monoclinic Pd$_{7}$Au$_{5}$ (C2/m, no. 12), Ne in an interstitial position; r²SCAN; binding energy for single-Ne insertion: -4.72 eV; lattice volume expansion due to a single neon interstitial: 22.2 Å³; change in total magnetic moment of the cell on adding one Ne atom: 0.00 μB
tetragonal Rh$_{5}$InAl$_{4}$ (P4/mmm, no. 123); r²SCAN; crystallographic density D$_{x}$: 8.82 g/cm3; energy above the convex hull of competing phases: 4 meV atom⁻¹; E$_{coh}$: 5.43 eV per atom; density of states at the Fermi level: 0.26 per eV per atom